formula & symmetry & system & functional & remark & result \\
\hline
monoclinic Sn2Ge3SeTe4 & Cm & neutral tellurium antisite on the germanium site (site 2 of 3), 30-atom cell, from the pure elements & r²SCAN+rVV10 & - & defect formation energy 1.2 eV \\
rhombohedral La3Pt4 & R-3 & palladium dopant on a platinum site (site 2 of 3), 1 in 16 & AM05 & doubtful: it includes the strain energy of another functional's geometry & substitution energy 0.4 eV \\
tetragonal TiTaCo2 & P4/mmm & neutral tantalum vacancy, 32-atom cell & DFT (r2SCAN) & - & density of states within about 0.4 eV of the Fermi level 0.926 states/eV per atom \\
orthorhombic Fe5Ag4Ni & Pmmm & - & GAM & - & net moment 1.5 μB per atom \\
cubic TbPtSb & F-43m & - & HISS & doubtful & calculated band gap 0.9 eV \\
trigonal Nb6SnS8 & P-3 & - & PBEsol+DMFT & - & largest lasting moment of a d shell in the paramagnet 0.000 μB; largest instantaneous moment of a d shell 1.648 μB \\
HgI2 & - & free-standing 2D crystal & HSEsol & - & ionization potential 7.0 eV \\
PtPd4Cu3 & Pmma & neutral Pt-on-Cu antisite (site 1 of 3), 32-atom cell, from the pure elements & DFT (PBEsol) & - & defect formation energy 0.1 eV \\